Computed values

1. orthorhombic LiSbSe2 (#47): PET-OMat-S (machine-learned potential) energy relative to the ordered I41/amd structure 34.85 meV per atom